Computed values

Crystal, Symmetry, Functional, Result, expt.
SrCuMgF6, C2/c, r2SCAN+U, formation energy from the elements -3.30 eV atom⁻¹, -
Hf4MnIn3, P4/mmm, r²SCAN, 5p-projected electron count per In site in the occupied bands 2.3; DOS-weighted average of E − E_F over occupied In 5p states -3.13 eV, -
Ti3Se, I-4, r²SCAN, 3d-projected electron count per Ti site in the occupied bands 3.1; DOS-weighted average of E − E_F over occupied Ti 3d states -1.41 eV; 4p-projected electron count per Se site in the occupied bands 4.5; DOS-weighted average of E − E_F over occupied Se 4p states -5.99 eV, -
Sr2CaSn9, P4/mmm, r²SCAN, intraband plasma frequency 4.52 eV; root mean square (RMS) electron velocity on the Fermi surface 9.26 ×10⁵ m/s; product of resistivity and mean free path 24.0 ×10⁻¹⁶ Ω m²; smallest intraband plasma frequency 4.50 eV; maximum Drude plasma frequency 4.53 eV; resistivity × MFP along the best axis 23.9 ×10⁻¹⁶ Ω m², -
Ti5Ge2As2, Cmce, r²SCAN, formation energy from the elements -0.91 eV atom⁻¹, -
SrLaAgSi3, Fmmm, r²SCAN, main component V_zz of the EFG tensor at Sr 0.21 ×10²¹ V/m²; quadrupole asymmetry parameter for strontium 0.78; absolute value of the nuclear quadrupole coupling constant of strontium 1.52 MHz; highest Sr NQR frequency 0.240 MHz; main component V_zz of the EFG tensor at La 1.19 ×10²¹ V/m²; quadrupole asymmetry parameter for lanthanum 0.39, -
Na2CaHfSe4, P2/m, r2SCAN shifted to the HSE06 gap, "n(0) 2.45; high-frequency dielectric constant 6.02; n(589 nm) 2.67; optical birefringence (λ → ∞) 0.204; Δn(589 nm) 0.276; E_onset (direct absorption, α = 1/μm) 1.84 eV", -
K2NpPuBr8, P-1, r2SCAN+rVV10, magnetic moment on the neptunium atom 3.74 Bohr magnetons; magnetic moment on the plutonium atom 4.79 Bohr magnetons, -
AgBi6O4(PO4)4, P-1, r²SCAN, stiffness matrix element C44 54.1 GPa; stiffness matrix element C55 37.8 GPa; stiffness matrix element C66 28.2 GPa; stiffness matrix element C14 4.7 GPa; stiffness matrix element C15 -13.7 GPa; stiffness matrix element C16 -8.6 GPa, -
La2AuAl3, P63/mmc, r²SCAN, N(E_F) with SOC 0.42 per eV per atom, -
Sc6In2N, Fm-3m, r²SCAN, magnetization M 0.24 μ_B/atom, -
Co4AgAl5, P4/mmm, r²SCAN, stiffness matrix element C11 285 GPa; stiffness matrix element C12 94.5 GPa; stiffness matrix element C13 110 GPa; stiffness matrix element C33 214 GPa; stiffness matrix element C44 110 GPa; stiffness matrix element C66 125 GPa, -
BaAlGeH, P3m1, r²SCAN, stiffness matrix element C11 127 GPa; stiffness matrix element C12 27.6 GPa; stiffness matrix element C13 23.1 GPa; stiffness matrix element C33 72.7 GPa; stiffness matrix element C44 41.8 GPa; stiffness matrix element C14 -16.3 GPa, -
MnInSnCl5, C2/c, HSE, calculated smallest direct gap 4.01 eV; bandgap calculated with spin–orbit coupling (SOC) 3.74 eV, -
ilmenite-type MgSnO3, R-3, HSE, calculated E_gap 4.51 eV, "MgSnO3 (phase not stated): optical gap 3.38 eV (film, direct allowed, spray-deposited from 1:1 Mg:Sn solution, annealed at 500 C, Tauc plot)"
Sc3O2N, Immm, r²SCAN, reflectance at a wavelength of 450 nm 55 %; reflectance at a wavelength of 550 nm 81 %; reflectance at a wavelength of 633 nm 87 %; reflectance at a wavelength of 650 nm 87 %, -